## AgCuAl2Te4 (I-4), +3% biaxial strain in the (100) plane, other dimensions held
HSE06 hybrid DFT results
theoretical band gap Eg: 1.79 eV

## Y2H2O2SeS (#6), using the In2H2O2SeS cell parameters
r2SCAN meta-GGA results
theoretical minimum direct band gap: 2.810 eV